Computed values

reaction HCl* + O* → OH* + Cl* on Ru/Si-terminated CsCl-type RuSi(110)
functional: harmonic transition-state theory on r2SCAN+rVV10//rev-vdW-DF2
remark: the same calculation in rev-vdW-DF2 missed its lab check on barriers
log10 of the forward rate constant in s⁻¹ (200 °C, per site at unit coverages): 11.3
log10 of the forward rate constant in s⁻¹ (300 °C, per site at unit coverages): 11.4
log10 of the forward rate constant in s⁻¹ (400 °C, per site at unit coverages): 11.5
log10 of the backward rate constant in s⁻¹ (300 °C, per site at unit coverages): 7.0

reaction Ni(Me-amd)* → Ni(CH3NC(CH3)NCH2)* + H* on Al/Ni-terminated NiAl(110), Me-amd: N,N'-dimethylacetamidinate
functional: harmonic transition-state theory on rev-vdW-DF2
remark: this method missed its lab check on barriers
log10 of the forward rate constant in s⁻¹ (200 °C): 2.3
log10 of the forward rate constant in s⁻¹ (300 °C): 4.2
log10 of the forward rate constant in s⁻¹ (400 °C): 5.4
log10 of the backward rate constant in s⁻¹ (300 °C, per site at unit coverages): 6.6

reaction Ti(N(CH3)2)(NH)* → Ti(N(CH3)2)* + NH* on N/Ti-terminated TiN(100)
functional: harmonic transition-state theory on r2SCAN+rVV10//rev-vdW-DF2
remark: the same calculation in rev-vdW-DF2 missed its lab check on barriers; the saddle has no imaginary mode on a rigid slab
log10 of the forward rate constant in s⁻¹ (200 °C): -16.9
log10 of the forward rate constant in s⁻¹ (300 °C): -11.7
log10 of the forward rate constant in s⁻¹ (400 °C): -8.1
log10 of the backward rate constant in s⁻¹ (300 °C, per site at unit coverages): 8.5

the reaction Pt(CH2CHCH)* → Pt* + CH2CHCH* on Si-terminated PtSi(011) (axes b < a < c)
functional: harmonic transition-state theory on optB88-vdW//rev-vdW-DF2
remark: the same calculation in rev-vdW-DF2 missed its lab check on barriers
log10 of the forward rate constant in s⁻¹ (200 °C): 11.3
log10 of the forward rate constant in s⁻¹ (300 °C): 11.6
log10 of the forward rate constant in s⁻¹ (400 °C): 11.8
log10 of the backward rate constant in s⁻¹ (300 °C, per site at unit coverages): 11.0

AlBrI3* -> AlBrI2* + I* on γ-TiAl(110) with Al termination
functional: harmonic transition-state theory on r2SCAN+rVV10//rev-vdW-DF2
remark: the same calculation in rev-vdW-DF2 missed its lab check on barriers; the slab's lower magnetic state isn't used
log10 of the forward rate constant in s⁻¹ (200 °C): 11.6
log10 of the forward rate constant in s⁻¹ (300 °C): 11.7
log10 of the forward rate constant in s⁻¹ (400 °C): 11.8
log10 of the backward rate constant in s⁻¹ (300 °C, per site at unit coverages): 5.6

the reaction Ru(CH2CHCHCH2)(CO)3* + O* → Ru(CH2CHCHCH)(CO)3* + OH* on Ru(0001)
functional: harmonic transition-state theory on r2SCAN+rVV10//rev-vdW-DF2
remark: the same calculation in rev-vdW-DF2 missed its lab check on barriers; a much lower path may exist
log10 of the forward rate constant in s⁻¹ (200 °C, per site at unit coverages): -15.2
log10 of the forward rate constant in s⁻¹ (300 °C, per site at unit coverages): -10.1
log10 of the forward rate constant in s⁻¹ (400 °C, per site at unit coverages): -6.5
log10 of the backward rate constant in s⁻¹ (300 °C, per site at unit coverages): -6.9

hydrogen transfer from C2H5* to the Sc/Si-terminated ScSi(010) surface (c < a < b axis convention) to give C2H4* and H*
functional: harmonic transition-state theory on r2SCAN+rVV10//rev-vdW-DF2
remark: the same calculation in rev-vdW-DF2 missed its lab check on barriers
log10 of the forward rate constant in s⁻¹ (200 °C): 4.2
log10 of the forward rate constant in s⁻¹ (300 °C): 5.9
log10 of the forward rate constant in s⁻¹ (400 °C): 7.0
log10 of the backward rate constant in s⁻¹ (300 °C, per site at unit coverages): 8.2

reaction Ir(MeCp)* + O* → Ir* + cyclo[C(CH3)(O)CHCHCHCH]* on Ir(211)
functional: harmonic transition-state theory on r2SCAN+rVV10//rev-vdW-DF2
remark: the same calculation in rev-vdW-DF2 missed its lab check on barriers; the saddle is only one stage's, and another may be higher; the barrier may be too low, as DFT didn't follow the whole path; DFT didn't follow the whole path
log10 of the forward rate constant in s⁻¹ (200 °C, per site at unit coverages): -25.7
log10 of the forward rate constant in s⁻¹ (300 °C, per site at unit coverages): -19.1
log10 of the forward rate constant in s⁻¹ (400 °C, per site at unit coverages): -14.5
log10 of the backward rate constant in s⁻¹ (300 °C, per site at unit coverages): -9.3

Ta(NH2)F3* + H* → Ta(NH2)F2* + HF* on the N-terminated ε-TaN(10-11) surface
functional: harmonic transition-state theory on rev-vdW-DF2
remark: this method missed its lab check on barriers; freeing the products takes more than this barrier; a reactant or product has no intact minimum
log10 of the forward rate constant in s⁻¹ (200 °C, per site at unit coverages): -15.8
log10 of the forward rate constant in s⁻¹ (300 °C, per site at unit coverages): -10.7
log10 of the forward rate constant in s⁻¹ (400 °C, per site at unit coverages): -7.1

cleavage of chlorine from surface-bound MoCl5, with MoCl4 and Cl both staying adsorbed, on Mo5Si3(110) terminated by silicon
functional: harmonic transition-state theory on rev-vdW-DF2
remark: this method missed its lab check on barriers; it probably has a faster way to split
log10 of the forward rate constant in s⁻¹ (200 °C): 11.6
log10 of the forward rate constant in s⁻¹ (300 °C): 11.8
log10 of the forward rate constant in s⁻¹ (400 °C): 12.0
log10 of the reaction probability per collision from the gas (300 °C): 0.0

Mo(NH3)* decomposition to Mo(NH2)* + H* over Mo/N-terminated β-Mo2N(001)
functional: harmonic transition-state theory on optB88-vdW//rev-vdW-DF2
remark: the same calculation in rev-vdW-DF2 missed its lab check on barriers; the barrier may be too low, as DFT didn't follow the whole path
log10 of the forward rate constant in s⁻¹ (200 °C): 5.2
log10 of the forward rate constant in s⁻¹ (300 °C): 6.4
log10 of the forward rate constant in s⁻¹ (400 °C): 7.2
log10 of the backward rate constant in s⁻¹ (300 °C, per site at unit coverages): 2.1

surface reaction CH3Cl_ads → CH3_ads + Cl_ads on single-crystal Ni(111)
functional: harmonic transition-state theory on optB88-vdW//rev-vdW-DF2
remark: the same calculation in rev-vdW-DF2 missed its lab check on barriers
log10 of the forward rate constant in s⁻¹ (200 °C): 8.2
log10 of the forward rate constant in s⁻¹ (300 °C): 9.2
log10 of the forward rate constant in s⁻¹ (400 °C): 9.9
log10 of the backward rate constant in s⁻¹ (300 °C, per site at unit coverages): -2.0
log10 of the reaction probability per collision from the gas (300 °C): -1.5

silicon-assisted abstraction MoCl4* + Si* → MoCl3* + SiCl* on Mo(110) precovered with 10.7 Si per nm², cell cross-section 1.12 nm^2
functional: harmonic transition-state theory on RPBE//rev-vdW-DF2
remark: an adsorbed state may be short-lived; the saddle has no imaginary mode on a rigid slab; the surface itself rearranges; a lower minimum lies just before the saddle; may be too fast, as any rise to the separated fragments isn't counted
log10 of the forward rate constant in s⁻¹ (200 °C, per site at unit coverages): 5.8
log10 of the forward rate constant in s⁻¹ (300 °C, per site at unit coverages): 6.8
log10 of the forward rate constant in s⁻¹ (400 °C, per site at unit coverages): 7.4

loss of one Cl atom from adsorbed SiClF to the surface, forming SiF* and Cl*, on Si-terminated TiSi2 (C54) (111)
functional: harmonic transition-state theory on r2SCAN+rVV10//rev-vdW-DF2
remark: the same calculation in rev-vdW-DF2 missed its lab check on barriers; the saddle has no imaginary mode on a rigid slab; the surface itself rearranges
log10 of the forward rate constant in s⁻¹ (200 °C): 5.6
log10 of the forward rate constant in s⁻¹ (300 °C): 6.7
log10 of the forward rate constant in s⁻¹ (400 °C): 7.5
log10 of the backward rate constant in s⁻¹ (300 °C, per site at unit coverages): 9.8

AlO(a) → Al(a) + O(a) dissociation step on the W(110) facet
functional: harmonic transition-state theory on optB88-vdW//rev-vdW-DF2
remark: the same calculation in rev-vdW-DF2 missed its lab check on barriers
log10 of the forward rate constant in s⁻¹ (200 °C): 11.7
log10 of the forward rate constant in s⁻¹ (300 °C): 11.9
log10 of the forward rate constant in s⁻¹ (400 °C): 12.0
log10 of the backward rate constant in s⁻¹ (300 °C, per site at unit coverages): 8.8

C6* chain scission to CCCC* and C2* over Al-terminated Al3Ta(110), chain-C6: a chain of bare carbon atoms
functional: harmonic transition-state theory on r2SCAN+rVV10//rev-vdW-DF2
remark: the same calculation in rev-vdW-DF2 missed its lab check on barriers
log10 of the forward rate constant in s⁻¹ (200 °C): -0.9
log10 of the forward rate constant in s⁻¹ (300 °C): 1.4
log10 of the forward rate constant in s⁻¹ (400 °C): 3.0
log10 of the backward rate constant in s⁻¹ (300 °C, per site at unit coverages): 7.4

ScHI2* → ScI2* + H* on Al/Sc-terminated Al3Sc(111)
functional: harmonic transition-state theory on r2SCAN+rVV10//rev-vdW-DF2
remark: the same calculation in rev-vdW-DF2 missed its lab check on barriers
log10 of the forward rate constant in s⁻¹ (200 °C): 11.3
log10 of the forward rate constant in s⁻¹ (300 °C): 11.6
log10 of the forward rate constant in s⁻¹ (400 °C): 11.8
log10 of the backward rate constant in s⁻¹ (300 °C, per site at unit coverages): 10.8

the reaction W(OH)Cl4* + H* → WCl4* + H2O* on Si-terminated tetragonal WSi2(112)
functional: harmonic transition-state theory on optB88-vdW//rev-vdW-DF2
remark: the same calculation in rev-vdW-DF2 missed its lab check on barriers; the surface itself rearranges; a lower path, on which other bonds change too, may exist; a much lower path may exist; only an estimate, as no saddle converged; a reactant or product has no intact minimum; further bonds break past the saddle
log10 of the forward rate constant in s⁻¹ (200 °C, per site at unit coverages): -17.8
log10 of the forward rate constant in s⁻¹ (300 °C, per site at unit coverages): -12.4
log10 of the forward rate constant in s⁻¹ (400 °C, per site at unit coverages): -8.6

surface reaction CCO_ads → C2_ads + O_ads on single-crystal Rh(211)
functional: harmonic transition-state theory on rev-vdW-DF2
remark: this method missed its lab check on barriers
log10 of the forward rate constant in s⁻¹ (200 °C): -7.0
log10 of the forward rate constant in s⁻¹ (300 °C): -3.6
log10 of the forward rate constant in s⁻¹ (400 °C): -1.3
log10 of the backward rate constant in s⁻¹ (300 °C, per site at unit coverages): -2.9

the reaction AlH(CH3)I* → AlHI* + CH3* on Al-terminated Al3Ti(110)
functional: harmonic transition-state theory on r2SCAN+rVV10//rev-vdW-DF2
remark: the same calculation in rev-vdW-DF2 missed its lab check on barriers
log10 of the forward rate constant in s⁻¹ (200 °C): 7.5
log10 of the forward rate constant in s⁻¹ (300 °C): 8.3
log10 of the forward rate constant in s⁻¹ (400 °C): 8.8
log10 of the backward rate constant in s⁻¹ (300 °C, per site at unit coverages): 12.3
log10 of the reaction probability per collision from the gas (300 °C): 0.0

CH2CHCHC* → CHCHCHC* + H* on Al/Rh-terminated RhAl(110)
functional: harmonic transition-state theory on rev-vdW-DF2
remark: this method missed its lab check on barriers
log10 of the forward rate constant in s⁻¹ (200 °C): 7.0
log10 of the forward rate constant in s⁻¹ (300 °C): 8.1
log10 of the forward rate constant in s⁻¹ (400 °C): 8.9
log10 of the backward rate constant in s⁻¹ (300 °C, per site at unit coverages): 6.8

surface reaction SiH2Cl2(ads) → SiHCl2(ads) + H(ads) on CoSi(100) (Co/Si termination, Co precoverage 20.5 nm⁻²), cell cross-section 1.17 nm^2
functional: harmonic transition-state theory on r2SCAN+rVV10//rev-vdW-DF2
remark: the same calculation in rev-vdW-DF2 missed its lab check on clean surfaces' barriers; the energy of spin polarization is rev-vdW-DF2's; it may split as it lands; the saddle is mainly another motion than the bond's breaking; the slab's lower magnetic state isn't used; further bonds break past the saddle
log10 of the forward rate constant in s⁻¹ (200 °C): 10.8
log10 of the forward rate constant in s⁻¹ (300 °C): 11.1
log10 of the forward rate constant in s⁻¹ (400 °C): 11.3

dissociation of adsorbed SiCl3I into SiCl3* and I* on Si-terminated t-MoSi2(112) (tetragonal)
functional: harmonic transition-state theory on RPBE//rev-vdW-DF2
remark: the reactant is unbound in this method, so this means little
log10 of the forward rate constant in s⁻¹ (200 °C): 5.9
log10 of the forward rate constant in s⁻¹ (300 °C): 7.1
log10 of the forward rate constant in s⁻¹ (400 °C): 7.9

the reaction SiCH3* + H* → CH4* + Si* on Si-terminated NiSi2(111)
functional: harmonic transition-state theory on rev-vdW-DF2
remark: this method missed its lab check on barriers
log10 of the forward rate constant in s⁻¹ (200 °C, per site at unit coverages): -5.2
log10 of the forward rate constant in s⁻¹ (300 °C, per site at unit coverages): -1.9
log10 of the forward rate constant in s⁻¹ (400 °C, per site at unit coverages): 0.4
log10 of the backward rate constant in s⁻¹ (300 °C, per site at unit coverages): -4.7

reaction Ru(acac)(CO)* → Ru(acac)* + CO* on Al-terminated RuAl(100), acac: acetylacetonate
functional: harmonic transition-state theory on rev-vdW-DF2
remark: this method missed its lab check on barriers; the saddle has no imaginary mode on a rigid slab; the barrier may be too low, as DFT didn't follow the whole path
log10 of the forward rate constant in s⁻¹ (200 °C): -11.8
log10 of the forward rate constant in s⁻¹ (300 °C): -7.6
log10 of the forward rate constant in s⁻¹ (400 °C): -4.6
log10 of the backward rate constant in s⁻¹ (300 °C, per site at unit coverages): 3.4

SiF3CH3_ad → SiF2CH3_ad + F_ad on δ-Ni2Si (100) (Ni-terminated, axes b < a < c)
functional: harmonic transition-state theory on r2SCAN+rVV10//rev-vdW-DF2
remark: the same calculation in rev-vdW-DF2 missed its lab check on barriers; the saddle is mainly another motion than the bond's breaking
log10 of the forward rate constant in s⁻¹ (200 °C): 0.1
log10 of the forward rate constant in s⁻¹ (300 °C): 2.2
log10 of the forward rate constant in s⁻¹ (400 °C): 3.7
log10 of the backward rate constant in s⁻¹ (300 °C, per site at unit coverages): 3.5
log10 of the reaction probability per collision from the gas (300 °C): -8.6

scission of surface-bound Al(CH3)F2 into surface-bound AlF2 and CH3 on the Al/Co termination of CoAl(110)
functional: harmonic transition-state theory on rev-vdW-DF2
remark: this method missed its lab check on barriers; no saddle, as the path falls straight to the products
log10 of the forward rate constant in s⁻¹ (200 °C): 9.9
log10 of the forward rate constant in s⁻¹ (300 °C): 10.3
log10 of the forward rate constant in s⁻¹ (400 °C): 10.5
log10 of the backward rate constant in s⁻¹ (300 °C, per site at unit coverages): 7.3
log10 of the reaction probability per collision from the gas (300 °C): 0.0

*C2H5 → *C2H4 + *H on theta-CuAl2(001) (Al-terminated)
functional: harmonic transition-state theory on RPBE//rev-vdW-DF2
log10 of the forward rate constant in s⁻¹ (200 °C): -0.2
log10 of the forward rate constant in s⁻¹ (300 °C): 2.1
log10 of the forward rate constant in s⁻¹ (400 °C): 3.7
log10 of the backward rate constant in s⁻¹ (300 °C, per site at unit coverages): 4.9

NbF5* + Si* → NbF4* + SiF* on Si-terminated NbSi2(10-12)
functional: harmonic transition-state theory on optB88-vdW//rev-vdW-DF2
remark: the same calculation in rev-vdW-DF2 missed its lab check on barriers
log10 of the forward rate constant in s⁻¹ (200 °C, per site at unit coverages): 5.1
log10 of the forward rate constant in s⁻¹ (300 °C, per site at unit coverages): 6.5
log10 of the forward rate constant in s⁻¹ (400 °C, per site at unit coverages): 7.4
log10 of the backward rate constant in s⁻¹ (300 °C, per site at unit coverages): -2.3

cyclo[C(CH2CH3)(SiI2)CHCHCHCH](a) → cyclo[C(CH2CH3)(SiI)CHCHCHCH](a) + I(a) step on a CoSi2(111) slab with Si termination
functional: harmonic transition-state theory on RPBE//rev-vdW-DF2
remark: the saddle has no imaginary mode on a rigid slab
log10 of the forward rate constant in s⁻¹ (200 °C): 12.1
log10 of the forward rate constant in s⁻¹ (300 °C): 12.1
log10 of the forward rate constant in s⁻¹ (400 °C): 12.2
log10 of the backward rate constant in s⁻¹ (300 °C, per site at unit coverages): 8.1

reaction cyclo[CH(SiI2)CHCHCHCH]* → cyclo[CH(SiI)CHCHCHCH]* + I* on Si-terminated TiSi(210) (axes b < c < a)
functional: harmonic transition-state theory on optB88-vdW//rev-vdW-DF2
remark: the same calculation in rev-vdW-DF2 missed its lab check on barriers
log10 of the forward rate constant in s⁻¹ (200 °C): 12.3
log10 of the forward rate constant in s⁻¹ (300 °C): 12.3
log10 of the forward rate constant in s⁻¹ (400 °C): 12.3
log10 of the backward rate constant in s⁻¹ (300 °C, per site at unit coverages): 11.1